First-principles data

intermetallic LaIrGa₃ (I4mm); r2SCAN; crystal density: 9.023 g/cm³; mean nearest-neighbour distance: 2.619 Å; unit-cell parameter a: 4.337 Å; lattice parameter c: 10.57 Å; Ir-site bond length averaged over the 5 nearest neighbours: 2.485 Å